DFT (r2SCAN) run on InZn3Pd4La2 (space group P-4m2), neutral La self-interstitial, pure-element reservoirs, 30-atom supercell (remark: doubtful: the cell's symmetry or starting geometry may have kept it from a lower structure) finished: formation energy = 3.26 eV
DFT (r2SCAN) run on fergusonite yttrium orthoniobate (space group C2/c), Te atom occupying a Nb lattice site, site fraction 1/8 finished: net spin moment of the cell = 1 μB, largest spin moment on one atom = 0.198 μB
DFT (r2SCAN) run on ReWS4, I atom occupying a S lattice site (site 3 of 4) in a sheet, site fraction 1/24 finished: lattice constant a = 6.543 Å, lattice constant b = 6.457 Å, height between the outermost atoms = 3.555 Å, mean distance from the doped site to its 3 nearest neighbours = 2.862 Å, change in area per atom = 1.155 %
r2SCAN+D3(BJ) run on TaTi2P (space group Cmcm) finished: density of states within about 0.4 eV of the Fermi level = 0.636 states/eV per atom
WC run on ruthenium dinitride (space group Pnnm), Bi atom occupying a Ru lattice site, site fraction 1/8 (remark: doubtful: it includes the strain energy of another functional's geometry) finished: substitution energy = 3.09 eV
HSE12 run on CuNi4Se8 (space group F-43m), (001) surface plane, film thickness 14.8 Å finished: theoretical band gap = 0.00 eV
DFT (PBEsol) run on InPd, slab cut parallel to the (001) plane, approx. thickness 10 Å, Cd instead of the outermost In finished: work function = 4.51 eV
DFT (PBEsol) run on Cr2CaO6 (space group C2/m) finished: formation energy = -2.19 eV/atom
DFT (r2SCAN) run on CrV3Zr2 (space group R-3m), Ta atom occupying a vanadium lattice site, site fraction 1/12 finished: lattice constant a = 5.359 Å, lattice constant c = 11.82 Å, mean distance from the doped site to its 12 nearest neighbours = 2.857 Å, change in volume per atom = 1.462 %
hybrid DFT (HSE06) run on AgLa2Sr (space group P4mm), (110) surface plane, film thickness 5.3 Å (remark: doubtful: it includes the strain energy of another functional's geometry) finished: surface energy = 0.54 J/m2
rVV10 run on Li2Ba2ZrS5 (space group C2/m), (010) surface, 4.0 Å film (remark: doubtful: it includes the strain energy of another functional's geometry) finished: surface energy = 0.62 J/m2
hybrid DFT (HSE06) run on RhMo2Ti2 (space group I4/mmm), (110) surface plane, film thickness 4.4 Å finished: density of states within about 0.2 eV of the Fermi level = 0.862 states/eV per atom
hybrid DFT (HSE06) run on CdPb2SeTe2 (space group P3m1), (11-20) surface plane, film thickness 4.4 Å finished: theoretical band gap = 1.77 eV
MACE-MPA-0 (machine-learned potential) run on ZnGeO3 (space group Pnma), P substituting for Zn, 1 in 8 finished: substitution energy = 1.63 eV
optB88-vdW run on Sc3Ru2Au (space group P4/mmm), (101) surface, 12.3 Å film finished: density of states within about 0.2 eV of the Fermi level = 0.549 states/eV per atom
r2SCAN+D3(BJ)-ATM run on Zr2Hf (space group P6/mmm), (10-10) surface plane, film thickness 12.9 Å finished: theoretical band gap = 0.00 eV [lab value: bulk Zr2Hf (phase not stated): band gap 0 eV (a metal, no gap)]